With DFT (PBE), we obtain for InSb (Pmmn) (-1% uniaxial strain along [010]) a maximum first-shell Sb–neighbour separation r_max of 3.299 Å and an average transverse strain of 0.229 %.